According to ωB97M-V//ωB97X-D3(BJ), gaseous AlH(OH) (name: hydrido(hydroxo)aluminium) has a contribution of aluminum 3p atomic orbitals to the molecular orbital that loses an electron on vertical ionization of 36 %, a contribution of aluminum 3s atomic orbitals to the molecular orbital that loses an electron on vertical ionization of 35 %, a contribution of hydrogen 1s atomic orbitals to the molecular orbital that loses an electron on vertical ionization of 14 %, a contribution of oxygen 2p atomic orbitals to the molecular orbital that loses an electron on vertical ionization of 9 %, an ionized-orbital character not attributable to occupied free-atom shells (vertical ionization) of 7 % and an RMS radius of the orbital vacated by vertical ionization of 1.7 Å.